| Formula | Space group | Method | Remark | ΔE_f [eV/atom] | expt. |
|---|---|---|---|---|---|
| Mn12Si3Ge | Pm-3m, cubic | r2SCAN+rVV10 | doubtful: the cell isn't fully relaxed | -0.2 | - |
| Cs2N3Br | P4/mbm, tetragonal | LAK | doubtful: it includes the strain energy of another functional's geometry | -0.9 | - |
| TaNi2Al2Ge | I4/mmm | PBEsol | - | -0.4 | - |
| TiO2 | C2/c, monoclinic | MACE-MPA-0 (machine-learned potential) | - | -3.2 | TiO2 (rutile, P42/mnm): formation enthalpy -945 kJ/mol, or -3.26 eV/atom (298 K) |
| Ca5MgTe5S | Cm, monoclinic | SG4 | doubtful: it includes the strain energy of another functional's geometry | -1.5 | - |
| Rh3Ga | Pmmn, orthorhombic | PBEsol | - | -0.3 | - |
| Cr2AuSe4 | Fd-3m, cubic | MACE-MPA-0 (machine-learned potential) | - | -0.4 | - |
| La3YBi3Sb | Amm2, orthorhombic | PET-OMat-S (machine-learned potential) | - | -1.0 | - |